DFT results

ScIn2AlN4 in R-3m / HSE12 / calculated minimum direct band gap 3.299 eV
monoclinic CdBe₃S₂Te₂ in Pm / HSE06 / calculated minimum direct band gap 2.275 eV
monoclinic Sc₂InAlN₄ in P2/m, +3.6% uniaxial strain along [100], other dimensions held / evGW0@PBEsol / calculated minimum direct band gap 2.983 eV
triclinic AgZn₂I₅ in P1 / mTASK / calculated minimum direct band gap 4.141 eV
orthorhombic K₂NaLiSSe in Pmm2, +1% biaxial strain in the (100) plane, other dimensions held / HSE12s / calculated minimum direct band gap 3.439 eV
monoclinic Rb₂ThPbSeS₃ in Pm / r2SCANh+SOC / calculated minimum direct band gap 2.893 eV
orthorhombic Cd₂Hg₃S₃Se₂ in Imm2, +1.2% biaxial strain in the (001) plane / HSE06 / calculated minimum direct band gap 0.718 eV / energy relative to the unstrained structure 1.139 meV atom⁻¹ / average in-plane normal stress (+ tensile, − compressive) 0.558 GPa
tetragonal Ga₄BP₅ in I4̄m2 / mBJ / calculated minimum direct band gap 1.494 eV
triclinic CuAgZnSiSTe₃ in P1, -0.8% biaxial strain in the (001) plane / r2SCAN+rVV10 / calculated minimum direct band gap 0.636 eV
TiPt3S6Se2 in P3m1 / HSE06+D3(BJ) (remark: doubtful: the gap is so narrow that the bands may be crossed or inverted) / calculated minimum direct band gap 0.188 eV
tetragonal NaRbK₂OI₂ in I4mm / SCAN+rVV10 / calculated minimum direct band gap 1.702 eV
orthorhombic scandium orthoarsenate in Cmmm / HSEsol / calculated minimum direct band gap 2.544 eV
trigonal CsKAg₂Te₂ in P3̄m1, on the lattice of CsKNa2Te2 / revPBE0+SOC / calculated minimum direct band gap 1.963 eV
MgZn5S2Te4 in P3m1, at 6 GPa / HSE06 / calculated minimum direct band gap 1.296 eV
orthorhombic K₂TlCl₃ in Immm, +1.5% biaxial strain in the (100) plane, other dimensions held / TASK / calculated minimum direct band gap 5.977 eV
monoclinic CdZn₅SSe₅ in Cm, +1.2% shear strain between [001] and [010] / TASK / calculated minimum direct band gap 2.850 eV